When the gas-phase reaction e + CF3COOH → OH⁺ + CF3CO + 2e (parent molecule: trifluoroacetic acid) is calculated with r2SCAN-D4//ωB97X-D3(BJ), the 0 K thermochemical threshold energy is 17.56 eV.

We ran RPBE//r2SCAN+rVV10 on the ligand transfer F* + CCl4 → Cl* + CFCl3, which hands Cl to a top Zn atom (originally bonded to 4 F and 1 O) on fluorinated wurtzite ZnO(10-10), with 11.9 F per nm² (1.34 nm² cell) (remark: r2SCAN+rVV10 missed its lab check on barriers; a higher saddle may lie on the way; the product has a lower form; the surface is metastable, as it has a lower form) and found that its overall barrier including desorption (largest rise from any state to a later one) is 1.54 eV.

When germanium replacing nitrogen at the intrinsic stacking fault on the (111) plane in BN (boron nitride) in F-43m, no. 216 (defect charge of -1) is calculated with HSE06 on r2SCAN geometries (remark: not checked against measurements), the dopant segregation energy at the site closest to the fault plane, taken from the side of the polar fault with the lower dopant energy, negative values meaning segregation is favored is -0.237 eV.

When V grown pseudomorphically on Cu(110) is calculated with rev-vdW-DF2 (remark: the same calculation in r2SCAN+rVV10 missed its lab check on wetting), the differential formation energy per atom of monolayer 1, unstrained bulk metal reference (wetting if negative) is 1.16 eV, the layer-resolved formation energy per atom, ML 2, relative to unstrained bulk metal is -0.08 eV, the Δγ = (EML/sub − E_sub − N E_bulk)/A is 2.01 J m-2 and the energy change per atom on swapping the first monolayer with the substrate's outermost layer is -0.54 eV.

We ran DD-PBE0 on HSE06 geometries on carbon at an interstitial site adjacent to a gold substitutional in Si (elemental silicon) (charge state 0, total spin 3/2, point group approx. Cs) (remark: a state with opposed spins is lower; the ground state is unsure) and found that its total spin population on the Au atoms is 0.28 electrons, its total spin population on the C atoms is 0.53 electrons and its total spin population on the Si atoms is 2.19 electrons.

We ran r2SCAN with a full core hole on an O atom (neighbours Ga at 1.94 Å (which has 5 O), In at 2.28 Å (6 O), In at 2.33 Å (5 O), Zn at 2.34 Å (5 O), In at 2.43 Å (6 O)) in amorphous InGaZnO4 (quenched structure 6, no defects, broadening of 1 eV, energy axis shifted so the ZnO peak matches experiment) (remark: not checked against measurements; a learned potential made the glass) and found that its cross section at the 1st of 3 maxima in the O K-edge NEXAFS spectrum is 1.00 Mb, its peak absorption cross section at the oxygen K edge (2nd peak out of 3) is 0.97 Mb and its photoabsorption cross-section σ at the 3rd of 3 O K-edge peaks is 0.97 Mb.

When the gas-phase reaction Ti(NiPr2)4 → Ti(NiPr2)3 + NiPr2 is calculated with a collision-limit estimate on PBE0-D3(BJ) (remark: not checked against measurements), the log10 of the upper limit to the high-pressure-limit rate constant (s⁻¹) at 200 °C is -1.2, the log10 of the upper limit to the high-pressure-limit rate constant (s⁻¹) at 300 °C is 3.0 and the log10 of the upper limit to the high-pressure-limit rate constant (s⁻¹) at 400 °C is 5.9.

We ran ωB97M-V//PBE0-D3(BJ) on the gas-phase reaction WO2(OiPr)2 → WO2H(OiPr) + Me2CO (remark: not checked against measurements) and found that its ΔH(298 K) of reaction is 163.7 kJ mol⁻¹, its ΔGr at 298 K and 1 bar is 106 kJ mol⁻¹, its ΔGr at 500 K and 1 bar is 66 kJ mol⁻¹ and its ΔGr at 700 K and 1 bar is 26 kJ mol⁻¹.